First-principles data

| Formula | Space group | System | Theory | Remark | Result |
|---|---|---|---|---|---|
| wurtzite AlN | P63mc | Mg on Al's site, charge 0, spin 1/2, about C3v symmetry, nucleus: Al with 4 N at 1.84 to 1.91 Å, 3.78 Å from the atom with the most spin, mean of 6 alike | HSE06 | the sign means little, as η is near 1 | aluminum-27 nuclear quadrupole coupling eQV_zz/h -3.69 MHz; EFG asymmetry parameter η 0.98 |
| alpha-Al₂O₃ | #167 | C interstitial (Cᵢ), charge +1, spin 1/2, about C1 symmetry, nucleus: Al with 5 O at 1.80 to 2.06 Å and 1 C at 1.86 Å, 1.86 Å from the atom with the most spin | r2SCAN on HSE06 geometries | this charge is never the stable one | aluminum-27 nuclear quadrupole coupling eQV_zz/h -18.8 MHz; atomic spin population (Voronoi partitioning) 0.004 electrons |